Calculated properties

r²SCAN run on CrRh₆Sn (space group P4/mmm, tetragonal) finished: cell volume per atom = 14.5 Å³ per atom
DFT-LDA run on CaMgNiGa₂ (space group P4/mmm, tetragonal) finished: cell volume per atom = 19.0 Å³ per atom